First-principles data

At the MS2 level, ordered Hf0.5Ti0.5Ge (Amm2) shows a density of states within about 0.4 eV of the Fermi level of 0.490 states/eV per atom.
According to HSE06@PBE, a two-dimensional crystal of InGaSSe has a theoretical smallest direct gap of 2.092 eV.
At the PBE+D3(BJ) level, ordered CsI0.5Br0.5 (P4/mmm) (1:1 superlattice) shows a hole mass (harmonic mean over directions) of 0.781 m_e.
According to DFT (LDA), a two-dimensional crystal of GeSb2S4 (bilayer, 0° twist, S atop S) has a binding energy of the two layers of 0.127 J/m².
At the PBE+D3 level, a two-dimensional crystal of InTe (indium(II) telluride) (180°-twisted bilayer, Te-on-Te stacking) shows an electron affinity of 3.9 eV.
According to DFT-PBE, Sc4AlGaN6 (Pmmn) (2:2 superlattice) has a mean electron mass of 0.35 m_e.
According to DFT-PBEsol, Zr2CN (P-6m2) (2 + 2 superlattice) has a density of states within about 0.4 eV of the Fermi level of 0.259 states/eV per atom.
According to HSE03, a two-dimensional crystal of MnBi2Te4 has an ionization energy of 5.1 eV.
According to MACE-MPA-0 (machine-learned potential), AgAuCu2Sn2 (P4/mmm) (2:2 superlattice) has a shear modulus (Hill average) of 17.36 GPa, a Young's modulus (Hill average) of 48.20 GPa, a Poisson's ratio (Hill average) of 0.388, a longitudinal speed of sound in a polycrystal of 3.109 km/s, a transverse speed of sound in a polycrystal of 1.329 km/s and an elastic Debye temperature of 168.0 K.
According to optB88-vdW, ScY2GaN4 (R-3m) has a hole mass (harmonic mean over directions) of 0.588 m_e.
According to SCAN, HfGeSi4C6 (P3m1) (1 + 1 superlattice) has an energy of formation of -0.1 eV/atom.
At the MS2 level, a two-dimensional crystal of SnS2 (stannic sulfide) (180°-twisted bilayer, S-on-S stacking) shows an ionization energy of 7.0 eV.